Computed values

compound	symmetry	system	theory	workfunction [eV]
Nb6MoRu intermetallic	R-3m	(12-38) facet	r²SCAN+rVV10	3.90
Sc5SiSe4(1 1 0) slab	I4/m	-	r2SCAN	2.94
Y6Se2S(0 1 1) slab	P2_1/c	-	r2SCAN	3.31
Ru2Al3 intermetallic	P-3m1	(01-11) facet	r2SCAN	4.52
tin sulfide Sn2S	Cmcm	(0 1 0) facet	r²SCAN+rVV10	5.67
actinium hafnium nitride AcHf2N3	P-3m1	(01-12) facet	r2SCAN	2.41
cobalt aluminum boride Co3Al2B2	Cmmm	(1 1 1) facet	r2SCAN	4.93
nickel germanide Ni2Ge	P6_3/mmc	(0001) facet, non-spin-polarized	r2SCAN	4.44